SrCa₂Al(110) surface (P4mm, #99), film 8.2 angstroms in thickness / rMS-RPBEl / density of electronic states g(E) within roughly 0.2 eV on either side of the Fermi level 0.879 states/eV per atom